When CsBrF (I4/mmm) is calculated with r2SCAN meta-GGA, the ε(0) is 9.6.
When Ba2PN3 (Cmcm) is calculated with r2SCAN meta-GGA, the ε(0) is 17.9.
When LiReO4 (I41/a) is calculated with r2SCAN meta-GGA, the ε(0) is 11.1.
We ran r2SCAN+rVV10 on the strontium gallium selenide SrGa₂Se₄ (I422) and found that its ε(0) is 10.4.
When the potassium lutetium sulfide KLuS₂ (R-3m) is calculated with r2SCAN+rVV10, the ε(0) is 10.6.
When the vanadium oxide V₂O₅ (Pnma) is calculated with r2SCAN+rVV10, the ε(0) is 14.8. When V2O5 (Pmmn) is measured, the static permittivity is 14.
We ran r2SCAN meta-GGA on RbTaB2O6 (Cm) and found that its ε(0) is 16.0.
When ordered Cs₀.₂Li₀.₈Br₀.₂Cl₀.₈ (Amm2) is calculated with r2SCAN meta-GGA, the ε(0) is 5.3.
When ordered Ba₀.₅Ca₀.₅TiO₃ (Amm2) is calculated with r2SCAN meta-GGA, the ε(0) is 32.0.
We ran r2SCAN meta-GGA on PbFCl-type BiOBr and found that its ε(0) is 52.4.
We ran DFT (PBEsol) on TaO₅As (Pnma) and found that its ε(0) is 30.0.
When GeBr₂ (Pnma) is calculated with r2SCAN meta-GGA, the ε(0) is 22.1.
We ran r2SCAN meta-GGA on Li₃N₃Cl₂ (C2/m) and found that its ε(0) is 9.6.
We ran r2SCAN+rVV10 on the platinum zirconium selenide PtZrSe₄ (P-3m1) and found that its ε(0) is 29.1.
When the cesium yttrium oxide CsYO₂ (P6₃/mmc) is calculated with r2SCAN meta-GGA, the ε(0) is 16.3.
When AlAsO₄ (I-4) is calculated with r2SCAN meta-GGA, the ε(0) is 4.0.
When K2BiCuCl6 (R3) is calculated with r2SCAN+rVV10, the ε(0) is 7.2.
We ran DFT (PBEsol) on Ca2BeGe2O7 (P-421m) and found that its ε(0) is 10.3.
We ran r2SCAN+rVV10 on the lithium copper oxide LiCuO₂ (P4₁2₁2) and found that its ε(0) is 16.7.
We ran r2SCAN+rVV10 on Ti₂O₇C₂ (C2/m) and found that its ε(0) is 17.9.
We ran r2SCAN meta-GGA on Th₂SiP₆O₂₁ (P-1) and found that its ε(0) is 7.0.
When the barium magnesium fluoride BaMg₂F₆ (Fm-3m) is calculated with HSE06 hybrid DFT, the ε(0) is 7.8.
When Cs₂Te₂S (P2₁) is calculated with r2SCAN+rVV10, the ε(0) is 9.1.
When BeNaPO₄ (P2₁/c) is calculated with r2SCAN+rVV10, the ε(0) is 5.1.